DFT results

| Formula | Space group | Theory | Remark | Result |
|---|---|---|---|---|
| Pd3SrO6 | Cmmm | r2SCAN | without scattering by electrons | lattice contribution to the thermal conductivity along a at 300 K (Boltzmann transport, r2SCAN functional) 35.70 W/mK; κL along b at 300 K (r2SCAN, phonon BTE) 33.51 W/mK; lattice thermal conductivity κL in the c direction at 300 K from the phonon BTE with the r2SCAN functional 36.92 W/mK; isotopically pure average lattice thermal conductivity at 300 K (r2SCAN, BTE) 36.74 W/mK; lattice thermal conductivity along the most conductive direction at 300 K (BTE, r2SCAN) 36.92 W/mK |
| AuCdCuSiTe4 | I-4 | r²SCAN+rVV10 | - | theoretical density 6.55 g/cm^3; energy relative to competing phases 46 meV atom⁻¹; cohesive energy 3.17 eV per atom |
| chalcopyrite AlCuS2 (102) | I-42d | r²SCAN+rVV10 | - | E_surf 0.9 J/m² |
| Zr2PtSi2 | C2/m | r2SCAN | - | net spin moment 0.0 Bohr magnetons per atom |